DFT results

r2SCAN gives Sr<sub>2</sub>InAlO<sub>5</sub> (Cmc2<sub>1</sub>) (300 K) a wavenumber below which vibrational modes carry 50% of the heat current of 64 cm⁻¹ and a wavenumber below which vibrational modes carry 90% of the heat current of 225 cm⁻¹.

r2SCAN predicts that BaPb<sub>2</sub>BrF<sub>5</sub> (P4/nmm) has a nearest-neighbour bond length d(Pb–F) of 2.30 Å, a nearest-neighbour bond length d(Ba–F) of 2.78 Å and a nearest-neighbour bond length d(Pb–Br) of 3.45 Å.

r2SCAN predicts that sillenite-type Bi<sub>12</sub>SiO<sub>20</sub> (remark: signs depend on the cell's orientation) has a second-order NLO tensor element d<sub>14</sub> of -4.83 pm/V.

HSE06+SOC predicts that rhombohedral AgBiSe<sub>2</sub> has an undoped electrical conductivity over relaxation time along the a axis at 300 K of 0.0022 ×10¹⁸ per Ω m s, an undoped electrical conductivity over relaxation time along the a axis at 600 K of 0.29 ×10¹⁸ per Ω m s, an undoped electrical conductivity over relaxation time along the a axis at 900 K of 1.9 ×10¹⁸ per Ω m s, an undoped electrical conductivity over relaxation time along the c axis at 300 K of 0.0011 ×10¹⁸ per Ω m s, an undoped electrical conductivity over relaxation time along the c axis at 600 K of 0.14 ×10¹⁸ per Ω m s and an undoped electrical conductivity over relaxation time along the c axis at 900 K of 0.94 ×10¹⁸ per Ω m s.

r2SCAN predicts that Nd<sub>3</sub>CuSnS<sub>7</sub> (P6<sub>3</sub>) has an ε(0) of 15.

PBEsol+U gives cobalt blue (CoAl<sub>2</sub>O<sub>4</sub>) a highest longitudinal-optic (LO) polar mode frequency of 800 cm⁻¹.

r2SCAN gives chalcopyrite-type ZnGeP<sub>2</sub> a compressive thermal stress along a per unit temperature rise in a fixed cell at 300 K of 1.6 MPa/K, a ∂P<sub>b</sub>/∂T at constant strain at 300 K of 1.6 MPa/K and a c-axis thermal pressure coefficient at 300 K of 1.5 MPa/K.

r2SCAN predicts that AlB2-type ZrB<sub>2</sub> has a pressure derivative of the highest mode frequency of 4.6 cm-1/GPa, a Grüneisen parameter γ<sub>i</sub> of the highest-wavenumber mode of 1.44, a minimum mode Grüneisen parameter γ<sub>min</sub> (ω ≥ 50 cm-1) of 1.21 and a modulus of volume elasticity of 242 GPa. As measured, it has a bulk modulus of 215 GPa (AlB2 type).

r2SCAN gives BaTh(PO4)2 (C2/c) a root-mean-square displacement of Ba along one axis at 298 K of 0.119 Å, a root-mean-square displacement of Th along one axis at 298 K of 0.083 Å, a root-mean-square displacement of P along one axis at 298 K of 0.081 Å and a root-mean-square displacement of O along one axis at 298 K of 0.103 Å.

r2SCAN predicts that W3Se4S2 (P-6m2) has a powder d<sub>eff</sub> of 3.85 pm/V, a max. d<sub>SHG</sub> (all polarizations parallel) of 5.58 pm/V and a Miller coefficient of 0.004 pm/V.

HSE06 gives CuTi2(PO4)3 (R-3c) an ε<sub>inf</sub> of 3.65, a refractive index (RI) of 1.91, a birefringence of 0.129, a normal-incidence reflectivity from ε<sub>∞</sub> of 0.098 and an optical polarizability of 24.8 Å³ per formula unit.

r2SCAN predicts that NaLuGeO4 (Pnma) has a wavenumber of the most intense infrared band of 649 cm⁻¹, a band strength A of the most intense IR absorption of 521 km/mol, a total IR intensity of 3895 km/mol and a highest longitudinal-optic (LO) polar mode frequency of 861 cm⁻¹.